The band of the O-H stretch of weakly hydrogen-bonded OH bonded to Si (the 3rd highest in wavenumber of 3 such; one mode per cell) at the reacting site after the step Zr-O-H* + HfCl4 → Zr-O-HfCl3* + HCl (earlier: ZrCl4 binds at O-H and loses Cl as HCl, then H2O replaces the grafted group's Cl with OH, releasing HCl (three times)) on α-cristobalite SiO₂(101) slab bearing 4.9 single silanols (≡Si-OH) per square nanometer of surface (in-plane cell area of 1.6 nm²) was studied in r2SCAN+rVV10 (remark: the product may have lower forms), where its bond length averaged over the stretching bonds equals 0.971 angstrom, its Cartesian interatomic force constant along the bond equals 45.2 eV/Å² and its d_HB(H···Cl) equals 2.37 angstrom.